* tetragonal LaY in P4/mmm, tetragonal: PET-OMAD-S (machine-learned potential) (remark: doubtful: the cell and its end members may not have kept one structure) energy of mixing from La and Y in the Fm-3m structure 67.00 meV/atom